{"formula": "ZnBeTeSe", "sg": "Pmc2_1, #26", "xc": "PBEsol+D3(BJ)", "remark": "doubtful: it includes the strain energy of another functional's geometry", "alloy formation enthalpy from the Pmc21 parent compounds BeZnTe2 and BeZnSe2 [meV atom⁻¹]": 36.31}